First-principles data

Compound & Symmetry & Case & Functional & Remark & Result \\
\hline
cadmium diffusion along the Σ5 (310)[001] symmetric tilt grain boundary in fcc copper & - & - & r2SCAN & this method missed its lab check & activation energy including any defect formation (along [1-30]) 1.72 eV \\
the gas-phase dissociative ionization e⁻ + W(iPr)F5 → W(iPr)F4⁺ + F + 2 e⁻ & - & - & ωB97M-V//ωB97X-D3(BJ) & not checked against measurements & thermochemical threshold energy at 0 K 12.31 eV \\
dissociation of adsorbed CH$_3$I into adsorbed CH$_3$ and I on Ru(0001) & - & - & r²SCAN+rVV10//rev-vdW-DF2 & the same calculation in rev-vdW-DF2 missed its lab check & activation barrier from the adsorbed reactant 0.33 eV; energy of the transition state relative to the gas-phase reactant -1.16 eV \\
C54 Si$_2$Ti & Fddd, #70 & vacant Ti site & PBEsol & not checked against measurements & lowest principal value of the elastic dipole (positive if it expands the crystal) -5.4 eV; middle principal value of the elastic dipole (positive if it expands the crystal) -2.3 eV; highest principal value of the elastic dipole (positive if it expands the crystal) -1.9 eV \\
gas-phase ion-pair formation e⁻ + ZrF2(NMe2)2 → ZrF(NMe2)2⁺ + F⁻ + e⁻ & - & - & ωB97M-V//ωB97X-D3(BJ) & not checked against measurements & thermochemical threshold energy at 0 K 9.23 eV \\
PH$_3$ adsorbed on the clean Si-Co-Si-terminated CoSi$_2$(111) surface & - & coverage 0.91 × 10¹⁴ cm⁻², molecular state & rev-vdW-DF2 & - & shortest bond from adsorbate P to surface Co 2.17 Å \\
tetragonal polymorph of ZrO$_2$ (P42/nmc) with 12.5% of its cation sites taken by Lu and 12.5% by Ta & - & σ = 0, single SQS configuration, Zr$_{24}$Lu$_4$Ta$_4$O$_{64}$ & r2SCAN & not checked against measurements & shortest edge of the pseudocubic cell 5.102 Å; middle edge of the pseudocubic cell 5.117 Å; longest edge of the pseudocubic cell 5.215 Å \\
reaction Ti(N(CH3)2)(NH)* → Ti(N(CH3)2)N* + H* on N/Ti-terminated TiN(100) & - & - & harmonic transition-state theory on rev-vdW-DF2 & this method missed its lab check on barriers; the barrier may be too low, as DFT didn't follow the whole path & log10 of the forward rate constant in s⁻¹ (200 °C) 3.1; log10 of the forward rate constant in s⁻¹ (300 °C) 4.8; log10 of the forward rate constant in s⁻¹ (400 °C) 6.0; log10 of the backward rate constant in s⁻¹ (300 °C, per site at unit coverages) 12.2 \\
amorphous HfO$_2$ with 6.7 OH groups/nm² & - & C atom (in C11H24HfN3; bonded to 3 H and N; one of 6 alike) of reacted HfCp(NMe2)3 (split into C9H17HfN2 (on O) and C2H7N (with H from the slab, with no bond to the surface)), 0.84 nm⁻² coverage & r²SCAN ΔSCF on r²SCAN+rVV10 geometries & not checked against measurements; one small patch, and a learned potential made the glass; other products may be lower & core-level C 1s binding-energy shift (relative to C bonded to 3 H and N in gaseous HfCp(NMe2)3) -1.40 eV; initial-state part of the C 1s shift (relative to C bonded to 3 H and N in gaseous HfCp(NMe2)3) -0.55 eV; final-state (screening) part of the C 1s shift (relative to C bonded to 3 H and N in gaseous HfCp(NMe2)3) -0.85 eV \\
aqueous cleavage of the Si-O bond of SiF2-O in the ring SiF2O(SiH2O)3 (a cluster model of SiO2) by HF with H3O⁺ & - & 3 extra explicit H2O, [preassociated etchant] = 1 M, associative mechanism & ωB97M-V/SMD//B3LYP-D4 & this method missed its lab check & gas-phase electronic part of the Gibbs energy barrier at 25 °C 32.4 kJ/mol; continuum solvation part of the Gibbs energy barrier at 25 °C -56.6 kJ/mol; zero-point part of the Gibbs energy barrier at 25 °C 16.0 kJ/mol; thermal enthalpy part of the Gibbs energy barrier at 25 °C -2.0 kJ/mol; entropic (-TΔS) part of the Gibbs energy barrier at 25 °C 63.2 kJ/mol \\
amorphous form of InGaZnO$_4$ & - & Ga atom (bonded to 6 O at 1.90 to 2.15 Å), pristine, quenched model 4 & HSE06 on r²SCAN geometries & such values missed their lab check; a learned potential made the glass & quadrupole coupling C_Q of ⁷¹Ga -6.8 MHz \\
Si-O bond breaking by HF(aq) in SiO$_2$ modeled as a Si(OH)$_3$-OSiH$_3$ cluster & - & no further explicit waters, etchant at 1 mol/L, an alternative to the lowest path found, associative path & PBE0-D3(BJ)/SMD//B3LYP-D4 & this method missed its lab check & Gibbs energy barrier at 25 °C (largest rise from the reactants or any minimum reached first) 97.9 kJ/mol \\